## amorphous InGaZnO4 (cooled at 270 K/ps), O atom (bonded to 3 In and 1 Ga; 3.12 Å from the defect) at interstitial H (charge -1; as a hydroxyl; nearest metals Zn at 2.6 Å, In at 2.7 Å, In at 2.7 Å, In at 2.7 Å and In at 2.9 Å)
DFT (r2SCAN) results
remark: not checked against measurements; a learned potential made the glass; it may ionize in a larger cell; metals trap two of the electrons, and in HSE06 such forms are almost never as stable as charge +1; without the cell's charged background, about 0.2 eV higher per unit of positive charge; with the core hole its sign may differ
initial-state O 1s binding-energy shift (relative to its element's mean in the defect-free film): -0.02 eV
initial-state O 1s binding-energy shift (relative to the same atom without the defect): -0.04 eV